First-principles data

orthorhombic Pb2ScTaO6 in Pmm2, #25 by DFT-PBE (remark: doubtful: it includes the strain energy of another functional's geometry) => formation energy -2.35 eV per atom
monoclinic Pb4SeTe3 in C2/m, #12 by optB86b-vdW (remark: doubtful: it includes the strain energy of another functional's geometry) => formation energy -0.44 eV per atom